{"compound": "zinc-blende boron phosphide", "system": "As(P), defect charge q = 0, n_def = 1 × 10^20 cm^-3, T = 300 K, RTA solution", "method": "r2SCAN + T-matrix and Boltzmann transport", "remark": "this method missed its lab check", "frequency below which phonons carry 50% of the heat [THz]": 3.6, "MFP at the 50% point of the phonon thermal conductivity accumulation function [nm]": 650}
{"compound": "monoclinic HZO", "space_group": "Pc", "system": "Ga(Hf)-H(i) associate, polar orthorhombic phase, Hf and Zr in alternate (001) planes, charge 0, atom: O with 1 Hf at 2.05 Å and 2 Zr at 2.06 to 2.18 Å, 1.8 Å from the defect", "method": "r2SCAN meta-GGA", "net Bader charge on O in the ground state [e]": -1.31, "O Bader charge variation ΔQ with respect to the perfect lattice [e]": 0.04}
{"compound": "lone Cu adatom on the Sb-alloyed Ru(0001) surface, with Sb in 25% of top-layer sites", "method": "DFT (PBEsol)", "remark": "the added element's arrangement is assumed", "energy change when the adatom swaps with a surface atom [eV]": -0.732}
{"compound": "amorphous InGaZnO4 generated with a cooling rate of 270 K/ps", "system": "O atom (neighbours Ga at 1.88 Å (which has 3 O), Zn at 2.05 Å (5 O), Zn at 2.10 Å (4 O), In at 2.17 Å (6 O); 2.9 Å from the defect) at an O vacancy (charge +1; the missing O was bonded to 1 In, 1 Ga and 2 Zn; nearest metals Ga at 1.6 Å, Zn at 2.1 Å, In at 2.3 Å, Zn at 2.7 Å and Ga at 3.4 Å)", "method": "LAK on r2SCAN geometries", "remark": "not checked against measurements; a learned potential made the glass; the structure isn't a minimum in HSE06; this form is never the stable one in HSE06", "A_iso(¹⁷O) [MHz]": -38.3, "smallest-magnitude ¹⁷O A-tensor principal component [MHz]": -26.3, "intermediate-magnitude principal value of the ¹⁷O hyperfine tensor [MHz]": -26.5, "¹⁷O hyperfine principal value (largest in magnitude) [MHz]": -62.1}
{"compound": "amorphous In-Zn oxide (In:Zn = 1:3)", "system": "Zn atom (bonded to 4 O; 2.96 Å from the defect) at interstitial H (charge -1; as H on metal; nearest metals Zn at 1.6 Å, Zn at 1.9 Å, In at 2.9 Å, Zn at 3.0 Å and Zn at 3.0 Å)", "method": "LAK on r2SCAN geometries", "remark": "such values missed their lab check; a learned potential made the glass; usually not the lowest form at this charge", "⁶⁷Zn quadrupolar coupling constant C_Q [MHz]": -22.7}
{"compound": "amorphous In-Ga-O with In:Ga = 3:1", "system": "O atom (neighbours In at 2.12 Å (which has 5 O), In at 2.14 Å (5 O), In at 2.16 Å (6 O), In at 2.34 Å (7 O)), undefected host, quenched structure no. 1", "method": "r2SCAN ΔSCF", "remark": "not checked against measurements; a learned potential made the glass", "oxygen 1s core-level binding energy minus its mean value in the film without defects [eV]": -0.18}
{"compound": "cell of 16 MgO formula units in the NaCl structure with 6 Be substituting for Mg", "system": "one quasi-random structure, cell and atomic positions fully optimized", "method": "HSE06 on r2SCAN+rVV10 geometries", "remark": "not checked against measurements; the rock-salt cell is probably only metastable; the rock-salt cell is far from its ideal form", "ΔE vs. 0.625 rocksalt MgO + 0.375 wurtzite BeO [meV per formula unit]": 390.9}
{"compound": "Ca and Hf co-doped wurtzite GaN (8.33% and 8.33% of cation sites, respectively)", "system": "zero stress, one Ga40Ca4Hf4N48 special quasirandom structure (SQS), single-domain", "method": "DFT (PBEsol)", "remark": "not checked against measurements", "piezoelectric tensor element e33 [C/m2]": 1.10, "piezoelectric tensor element e31 [C/m2]": -0.46, "piezoelectric tensor element e15 [C/m2]": -0.31, "effective piezoelectric stress coefficient e31,f of a clamped film [C/m2]": -0.86}
{"compound": "methyl-terminated amorphous SiO2 with residual OH (2.8 Si-CH3 and 1.4 OH per nm²), a model of SiOCH", "system": "reaction [C4H9O3P]H* + MoCl5 → [C4H9O3P]MoCl4* + HCl at a full inhibitor layer of butylphosphonic acid (bound by BuPO3H2 + OH* → PC4H10O3* + H2O; 0.7 per nm²), surface cell area 1.45 nm²", "method": "r2SCAN+rVV10", "remark": "not checked against measurements; a chelated product may be lower; one patch of a glass that a learned potential made; the slab may have a lower form", "reaction energy to the adsorbed products, relative to the separated reactants [eV]": -0.53, "ΔE_r for non-interacting reactants going to non-interacting products [eV]": 0.02}
{"compound": "amorphous Ga-Zn oxide (Ga:Zn = 2:1)", "system": "O atom (bonded to 2 Ga and 1 Zn; 2.81 Å from the defect) at an O vacancy holding one H (charge -1; as H on metal; the missing O was bonded to 2 Ga and 2 Zn; nearest metals Ga at 1.1 Å, Ga at 1.7 Å, Zn at 2.5 Å, Ga at 3.2 Å and Zn at 3.4 Å)", "method": "r2SCAN meta-GGA", "remark": "such values missed their lab check; a learned potential made the glass; metals trap two of the electrons, and in HSE06 such forms are almost never as stable as charge +1; includes a lasting rearrangement of the glass", "nuclear quadrupole coupling constant C_Q of ¹⁷O [MHz]": 5.17, "quadrupolar asymmetry parameter η_Q": 0.31}
{"compound": "threefold-coordinated Si with two O and one Si neighbours and an unpaired dangling bond, near the SiO2/Si(110) interface", "system": "1.4 Å into the amorphous SiO2 from interface 1, total charge 0, reaction: Si• + HCl → Si-Cl + H", "method": "LC-ωPBE", "remark": "one path at one site in one model; not checked against measurements", "forward energy barrier [eV]": 0.88, "reverse energy barrier [eV]": 1.07, "reaction energy [eV]": -0.20}
{"compound": "bare TiN(100) versus amorphous SiO2 with 4.1 OH per nm²", "system": "initial uptake of Mo(C6H6)2 after the inhibitor aniline (100 Pa; a layer with a one-molecule gap in each cell wherever it stays), at 10 Pa precursor", "method": "transition-state theory on rev-vdW-DF2//r2SCAN+rVV10 (no better than guessing on published processes)", "remark": "this method missed its lab check on sticking probabilities; first steps on ideal surfaces, not a film's selectivity; one patch of a glass that a learned potential made; the limits are for a further step that takes 1 s or no time; the slab has a lower form; this approach missed its lab check on selectivity; uptake on SiO2 may be too low; uptake on TiN(100) is rough", "lower limit of lg(r_TiN(100)/r_SiO2) at 150 °C": -4.6, "lower limit of lg(r_TiN(100)/r_SiO2) at 250 °C": -3.6, "lower limit of lg(r_TiN(100)/r_SiO2) at 350 °C": -2.9, "log10(r_TiN(100)/r_SiO2) upper bound (150 °C)": -1.1, "log10(r_TiN(100)/r_SiO2) upper bound (250 °C)": 1.8, "log10(r_TiN(100)/r_SiO2) upper bound (350 °C)": 3.8}
{"compound": "rutile TiO2 with 1 Ge for Ti in 8 formula units", "system": "(101) film clamped to the lattice of IrO2, space group P-1, the ideal rutile cell's axes, single domain at 0 K and fixed strain", "method": "DFT (PBEsol)", "remark": "the same calculation in r2SCAN+rVV10 missed its lab check; undoped rutile TiO2 comes out much too soft", "directionally averaged static relative permittivity ε_r": 145, "static ε_r perpendicular to the film surface": 178, "static k-value in the a direction": 144, "static permittivity in the b direction": 111, "total (ionic + electronic) dielectric constant in the c direction": 181}
{"compound": "Mo(110) (clean surface)", "system": "reaction C2H5O* + H2O → EtOH + OH* at a full inhibitor layer of ethanol (bound by EtOH → C2H5O* + ½ H2; 5.9 per nm²), at a gas pressure of 10 Pa, in a 1.54 nm² simulation cell", "method": "transition-state theory on optB88-vdW//r2SCAN+rVV10", "remark": "r2SCAN+rVV10 missed its lab check on layers' densities and losses; the reference surface relaxed to a lower form", "−k_B d ln k_des/d(1/T) of the gaseous product at 250 °C [eV]": 0.79, "log10(k_des/s⁻¹) of the gaseous product at 250 °C": 10.2}
{"compound": "O vacancy with added NH near the interface of amorphous HfO2 on amorphous InGa3Zn2O8", "system": "0.7 angstroms inside the InGa3Zn2O8 (amorphous) from interface 1", "method": "HSE06 hybrid DFT", "remark": "one site in one model; a nearby site is lower; a lower state of another sort isn't counted; a lower structure may be missing; the passivant doesn't stay bonded at the defect; includes a wider rearrangement of the stack; not checked against measurements", "BE w.r.t. free NH radical (E_F at amorphous InGa3Zn2O8 VB maximum, positive = bound) [eV]": 6.65, "energy gained on binding a free NH radical with the Fermi energy at midgap in amorphous InGa3Zn2O8 [eV]": 3.79}
{"compound": "one Cu atom filling a single Ta vacancy 1.3 Å beneath the Al-terminated (110) facet of Al3Ta", "system": "Cu does not stay on-site when relaxed", "method": "r2SCAN+rVV10 on rescaled rev-vdW-DF2 geometries", "remark": "the same calculation in rev-vdW-DF2 missed its lab check on pure metals", "substitution energy of Cu for Ta relative to bulk Cu and bulk Ta [eV]": 1.79, "seg. energy (ref. like site at depth 4.0 Å, negative favors this site) [eV]": -0.09}
{"compound": "GeS2 glass", "system": "reaction Ge-S + HF → Ge-F + H-S of one molecule with one Ge-S bond, one bond selected for low E_TS, r = 2.35 Å, CN(attacked Ge) = 2 S, CN(leaving S) = 2 Ge, θ(Ge–S–Ge) = 83°", "method": "rev-vdW-DF2 on r2SCAN+rVV10 geometries", "remark": "the same calculation in r2SCAN+rVV10 missed its lab check on reaction energies; a learned potential made the glass; the attacked bond doesn't fully break", "energy of the product minus that of the free molecule plus the empty glass [eV]": -0.38}
{"compound": "amorphous Y2Si2O7", "system": "reaction Si-O + H2O → Si-OH + H-O of one molecule with one Si-O bond, at one 1.57 Å bond picked for a low transition state, with the attacked Si bonded to 4 O, and the leaving O to 1 Si and 1 Y at an angle of 139° to the bond, in the product", "method": "r2SCAN+rVV10", "remark": "a learned potential made the glass; other bonds change too; the attacked bond doesn't fully break", "distance between the attacked Si and the leaving O [angstrom]": 1.70, "distance from the molecule-derived O to the attacked Si site [angstrom]": 1.78, "O–H distance (O from the molecule, H the transferred atom) [angstrom]": 2.70, "leaving O–transferred H separation [angstrom]": 1.02}
{"compound": "gaseous SeH(SH)", "system": "name: hydrido(sulfanyl)selenium", "method": "ωB97X-D3(BJ)", "net atomic charge of selenium in the Hirshfeld scheme [e]": -0.02, "Hirshfeld charge of the monatomic H ligand on the Se center [e]": 0.04, "Hirshfeld (stockholder) charge of the sulphanyl (SH) ligand [e]": -0.03}
{"compound": "the gas-phase dissociative electron attachment e⁻ + Mo(O)H2 → MoH2 + O⁻", "method": "B2GP-PLYP-D3(BJ)//ωB97X-D3(BJ)", "remark": "not checked against measurements", "E_th (thermochemical, 0 K) [eV]": 5.27}
{"compound": "hexagonal LaIr5", "space_group": "P6/mmm", "system": "r2SCAN-optimized geometry", "method": "DFT (PBEsol)", "mean Fermi velocity v_F [×10⁵ m/s]": 4.09}
{"compound": "O-deficient, Be-doped monoclinic Hf0.5Zr0.5O2 (P21/c), 3.12% of cation sites holding Be and 1.56% of O sites empty for charge neutrality", "system": "stress-free, Zr16Hf15BeO63 SQS supercell, one configuration", "method": "r2SCAN+rVV10", "mean strain-clamped static permittivity, electronic plus ionic": 18.1, "smallest principal component of the clamped static dielectric tensor": 15.0, "intermediate principal low-frequency dielectric constant at constant strain, ionic plus electronic": 19.2, "maximum principal value of the clamped static dielectric tensor (constant strain)": 20.2}
{"compound": "one Ag atom filling a single Ir vacancy 3.5 Å beneath the Si-terminated (011) facet of IrSi", "system": "b < a < c setting", "method": "rev-vdW-DF2", "vertical position of Ag above the clean surface's outermost atoms [angstrom]": -3.37, "Δr(Ag) relative to the lattice site [angstrom]": 0.18, "shortest d(Ag–Si) [angstrom]": 2.52, "shortest d(Ag–Ir) [angstrom]": 2.78, "partial charge on Ag from Bader analysis [e]": -0.16, "maximal displacement magnitude among host atoms [angstrom]": 0.30}
{"compound": "TiO2/ZrO2 superlattice (rutile phase, (001) stacking)", "system": "1 and 3 cation planes in turn, stress-free, space group Cmmm, the ideal rutile cell's axes a ≤ b", "method": "DFT-LDA", "remark": "the same calculation in PBEsol on the r2SCAN+rVV10 structure missed its lab check", "optical dielectric constant ε_opt (E ∥ a)": 5.50, "ε^∞_bb": 5.50, "high-frequency relative permittivity parallel to the c axis": 6.20}
{"compound": "clean platinum (111) versus OH-terminated amorphous HfO2 (6.7 OH/nm²)", "system": "initial uptake of tetrakis(dimethylamido)hafnium after the inhibitor (dimethylamino)trimethylsilane (100 Pa; a layer with a one-molecule gap in each cell wherever it stays), at 10 Pa precursor", "method": "transition-state theory on r2SCAN+rVV10 (no better than guessing on published processes)", "remark": "this method missed its lab check on sticking probabilities; first steps on ideal surfaces, not a film's selectivity; one patch of a glass that a learned potential made; this approach missed its lab check on selectivity; uptake on HfO2 is rough; uptake on Pt(111) may be too high", "log10 of the ratio of the uptake rate on Pt(111) to that on HfO2 at 150 °C": 0.0, "log10 of the ratio of the uptake rate on Pt(111) to that on HfO2 at 250 °C": 0.0}
{"compound": "a-In–Ga–Zn–O with cation ratio In:Ga:Zn = 1:1:2", "system": "In atom (bonded to 4 O and 1 H; to 5 O without the defect; 1.80 Å from the defect) at an O vacancy holding two H (charge 0; as two H on metals; the missing O was bonded to 3 In and 1 Zn; nearest metals In at 2.1 Å, Zn at 2.3 Å, In at 2.5 Å, In at 2.6 Å and Zn at 3.4 Å)", "method": "r2SCAN meta-GGA", "remark": "such values missed their lab check, which had only other elements; a learned potential made the glass; includes a lasting rearrangement of the glass", "¹¹⁵In NMR quadrupolar coupling parameter C_Q [MHz]": -198, "quadrupolar asymmetry parameter η_Q": 0.14}
{"compound": "hexagonal pentatitanium trisilicide", "space_group": "P6_3/mcm", "system": "Cl(Si)", "method": "RPBE", "remark": "not checked against measurements", "formation energy relative to the most stable Cl site in the extreme Ti-rich limit, where a native defect has zero formation energy [eV]": 0.31, "formation energy relative to the most stable Cl site in the extreme Si-rich limit, where a native defect has zero formation energy [eV]": 2.69, "formation energy relative to the most stable Cl site, at the midpoint of the chemical potential range [eV]": 1.50}
{"compound": "gaseous GeFBr3", "system": "name: tribromofluorogermane", "method": "ωB97M-V//ωB97X-D3(BJ)", "Br 4p weight in the hole orbital created by vertical ionization [%]": 100, "root-mean-square (RMS) radius of the orbital from which the electron is removed in vertical ionization [angstrom]": 2.4}
{"compound": "Ga2O3 in the amorphous phase", "system": "Ga atom (bonded to 5 O; 3.60 Å from the defect) at interstitial H (charge +1; as a hydroxyl; nearest metals Ga at 2.5 Å, Ga at 2.6 Å, Ga at 2.6 Å, Ga at 3.2 Å and Ga at 3.3 Å)", "method": "r2SCAN meta-GGA", "remark": "such values missed their lab check; a learned potential made the glass", "⁷¹Ga quadrupolar coupling constant C_Q [MHz]": 20.6, "quadrupolar asymmetry parameter η_Q": 0.08}
{"compound": "freestanding (111)-oriented brookite (Pbca) TiO2 film 5 cation layers thick", "system": "Miller indices referred to a 9.2 × 5.4 × 5.1 Å cell, clean surface", "method": "one-shot HSE06 on r2SCAN+rVV10 orbitals and geometries", "remark": "not checked against measurements; one-shot gaps come out too wide in this compound; the k-mesh can miss a band edge", "EA (bulk band edge, mean of both faces) [eV]": 4.08}
{"compound": "OH-terminated amorphous HfO2 (6.7 OH nm⁻²)", "system": "reaction O-H* + HfCpCl3 → O-HfCl3* + CpH (HfCpCl3 = trichloro(cyclopentadienyl)hafnium) at a full inhibitor layer of bis(dimethylamino)dimethylsilane (bound by SiMe2(NMe2)2 + H* → SiC4H12N* + C2H7N; 1.7 per nm²), less one molecule per cell,, surface cell area 1.19 nm²", "method": "rev-vdW-DF2//r2SCAN+rVV10", "remark": "not checked against measurements; a higher saddle may lie on the way; an unconfirmed saddle; one patch of a glass that a learned potential made; other bonds change too", "apparent barrier (transition state vs. separated reactants) [eV]": -0.56, "E_a from the adsorbed state [eV]": 0.42, "ΔE_TS = E_TS(with inhibitor) − E_TS(without inhibitor), best site on each surface [eV]": 0.35}
{"compound": "rhombohedral YOF", "space_group": "R-3m", "system": "Mo on Y's site", "method": "r2SCAN with HSE06 band edges", "remark": "less sure for a partly filled d or f shell; the host's gap may be too narrow", "(3+/2+) charge transition level above the VBM [eV]": 2.04, "(3+/2+) charge transition level below the CBM [eV]": 4.59, "(2+/+) charge transition level above the VBM [eV]": 2.68, "(2+/+) charge transition level below the CBM [eV]": 3.96, "(+/0) charge transition level above the VBM [eV]": 4.44, "(+/0) charge transition level below the CBM [eV]": 2.20}